Calculated properties

Mg₂Zn₂S₃Te in P3m1; DFT (PBEsol); softest optical mode frequency at q = 0 (negative if unstable): 35.19 cm⁻¹
lead cadmium tin sulfide (PbCdSnS₃) in P3m1, -1.5% biaxial strain in the (0001) plane; r2SCAN meta-GGA; softest optical mode frequency at q = 0 (negative if unstable): 49.28 cm⁻¹
monoclinic Ag₂CO₃, +0.75% biaxial strain in the (010) plane; HSE06 hybrid DFT; softest optical mode frequency at q = 0 (negative if unstable): 17.01 cm⁻¹
AlBAs₂ in P-4m2, -3% biaxial strain in the (100) plane; r2SCAN meta-GGA; softest optical mode frequency at q = 0 (negative if unstable): 74.95 cm⁻¹; Tr(κL)/3 at room temperature: 49.23 W/mK; κL perpendicular to c at room temperature: 59.31 W/mK; c-axis lattice thermal conductivity at room temperature: 29.07 W/mK; average lattice thermal conductivity of the isotopically pure crystal at room temperature: 50.06 W/mK
tungsten hafnium silicide (WHfSi₂) in Imm2; DFT (PBEsol); softest optical mode frequency at q = 0 (negative if unstable): 26.10 cm⁻¹
PoGa₂Se₄ in I4/m; r2SCAN meta-GGA; softest optical mode frequency at q = 0 (negative if unstable): 78.43 cm⁻¹; relative permittivity εr (electronic contribution, averaged over directions): 8.165; polarization-averaged long-wavelength refractive index: 2.857; optical birefringence (extraordinary minus ordinary): -0.399
Sr₄Ir₄TlCdSi₂ in I4mm; DFT (PBEsol); softest optical mode frequency at q = 0 (negative if unstable): 47.39 cm⁻¹
ordered Ga₀.₂₅In₀.₇₅As in P2/m, at 6 GPa; r2SCAN meta-GGA; softest optical mode frequency at q = 0 (negative if unstable): 34.40 cm⁻¹
InGa₃AlAs₂Sb₃ in Cm; DFT (PBEsol); softest optical mode frequency at q = 0 (negative if unstable): 37.02 cm⁻¹
niobium platinum silicide (NbPtSi) in P6₃mc; DFT (PBEsol); softest optical mode frequency at q = 0 (negative if unstable): 100.5 cm⁻¹; phonon resistivity ρph perpendicular to c at room temperature: 78.31 micro-ohm cm; phonon-limited resistivity along the c axis at room temperature: 96.32 micro-ohm cm; electron-phonon coupling constant λ: 0.858
Cd5SSe4 in R3m; r2SCAN meta-GGA; softest optical mode frequency at q = 0 (negative if unstable): 24.45 cm⁻¹
ZnPb2HgS4 in P-42m, on the lattice of ZnCd2HgS4; PET-OMat-S (machine-learned potential); softest optical mode frequency at q = 0 (negative if unstable): -61.81 cm⁻¹